Computed values

MACE-MPA-0 (machine-learned potential) predicts that PtFeNi₄ intermetallic (space group Pmmm) has an average volume per atom of 12.0 Å^3/atom.

DFT-PBEsol gives AuPd₂CuSn₂ intermetallic (space group P3m1) an average volume per atom of 16.7 Å^3/atom.